Computed values

Q: What does hybrid DFT (HSE06) give for the Cu2In2O5 (100) surface (Pna2_1, no. 33) (half a layer of O termination above Cu, In, half a layer of O, O, 2 O, In, Cu, Cu, In, 2 O, O, 2 O, In, Cu, Cu, In, 2 O and O, from the bulk band edges)?
A: The ionization potential (IP) is 6.96 eV.

Q: What does hybrid DFT (HSE06) give for the (11-20) surface of 33R-SiC (R3m) (ending in SiC over SiC, from the bulk band edges)?
A: The ionization potential (IP) is 6.47 eV.
In the lab, SiC (phase not stated) shows an ionisation energy of 6.46 eV (p-type; sum of electron affinity and band gap).

Task: estimate the hybrid DFT (HSE06) result for the CuCd2GaTe4 (110) surface (I-42m, no. 121) (CuGaTe2 termination above Cd2Te2, from the bulk band edges).
Answer: ionization potential (IP) 5.42 eV

Q: What does hybrid DFT (HSE06) give for the LaSb5O12 (0001) surface (R-3m, no. 166) (half a layer of La termination above Sb, from the bulk band edges)?
A: The ionization potential (IP) is 6.71 eV.

Q: What does DFT (r2SCAN) give for a (11-1) slab of La2W3O12 (lanthanum(III) tungstate) (C2/c, no. 15) (half a layer of O termination above O, O, WO, half a layer of O and La, from the bulk band edges)?
A: The ionization potential (IP) is 8.77 eV.

Q: What does hybrid DFT (HSE06) give for the double perovskite Sr2DyRuO6 (010) surface (O termination above O and Sr, from the bulk band edges) (remark: 4f levels left out)?
A: The ionization potential (IP) is 6.55 eV.

Q: What does hybrid DFT (HSE06) give for the 9R-cesium nickel fluoride (10-11) surface (CsF termination above Cs, from the bulk band edges)?
A: The ionization potential (IP) is 6.35 eV.

Task: estimate the r²SCAN+rVV10 result for the ordered CdTe0.25Se0.75 (100) surface (Pmm2, no. 25) (Cd2Se2 termination above Cd2TeSe, from the bulk band edges).
Answer: ionization potential (IP) 5.67 eV

Q: What does hybrid DFT (HSE06) give for the BaBiO2Cl (130) surface (Cmcm, no. 63) (BiO2Cl termination above Ba, from the bulk band edges)?
A: The ionization potential (IP) is 5.58 eV.

Q: What does r²SCAN+rVV10 give for the (100) surface of Bi5Nb3O15 (Pnc2) (ending in half a plane of Bi over O, from the bulk band edges)?
A: The ionization potential (IP) is 5.54 eV.

Task: estimate the hybrid DFT (HSE06) result for the TiFeRhAl (100) surface (F-43m, no. 216) (TiAl termination above FeRh, from the bulk band edges).
Answer: ionization potential (IP) 4.47 eV

Task: estimate the DFT (r2SCAN) result for the (112) surface of BaLa2ZnO5 (I4/mcm) (ending in half a plane of Zn2O2 over O, from the bulk band edges).
Answer: ionization potential (IP) 4.85 eV

Q: What does hybrid DFT (HSE06) give for the (110) surface of InGa3Sb4 (P-43m) (ending in InGaSb2 over Ga2Sb2, from the bulk band edges)?
A: The ionization potential (IP) is 4.75 eV.

Q: What does DFT (r2SCAN) give for the Pr3AsS5Cl2 (010) surface (Cc, no. 9) (half a layer of S termination above 2 Cl, As, 3 Pr, half a layer of S and 3 S, from the bulk band edges) (remark: 4f levels left out)?
A: The ionization potential (IP) is 5.88 eV.

Q: What does hybrid DFT (HSE06) give for the wolframite-type zinc molybdate (010) surface (2 O termination above Zn, from the bulk band edges)?
A: The ionization potential (IP) is 8.04 eV.

Task: estimate the DFT (r2SCAN) result for the ordered CuAlTe0.5Se1.5 (110) surface (C2, no. 5) (Cu termination above Se, from the bulk band edges).
Answer: ionization potential (IP) 5.14 eV